{"formula": "AsSe", "sg": "P2_1/c", "xc": "rev-vdW-DF2", "electron effective mass [m_0]": 0.53}
{"formula": "CsPCl6", "sg": "F-43m", "xc": "HSE06", "electron effective mass [m_0]": 0.90}
{"formula": "C4H10Cl2N10Zn", "sg": "C2/c", "case": "at 16 GPa", "xc": "HISS", "electron effective mass [m_0]": 2.49}
{"formula": "SnO", "sg": "Pca21", "case": "+3% uniaxial strain along [100]", "xc": "r²SCAN+rVV10", "remark": "doubtful", "electron effective mass [m_0]": 0.53}
{"formula": "C6H14S5", "sg": "C2", "case": "at 3 GPa", "xc": "r²SCAN+D3(BJ)", "electron effective mass [m_0]": 1.06}
{"formula": "BaCdBiF", "sg": "P4/nmm", "xc": "PBEsol", "remark": "doubtful: the gap is so narrow that the bands may be inverted", "electron effective mass [m_0]": 0.16}
{"formula": "KAgC2", "sg": "P4_2/mmc", "xc": "PBEsol", "electron effective mass [m_0]": 0.34}
{"formula": "C6H12N2O8", "sg": "P-1", "case": "at 6 GPa", "xc": "r²SCAN+D3(BJ)", "remark": "doubtful", "electron effective mass [m_0]": 2.69}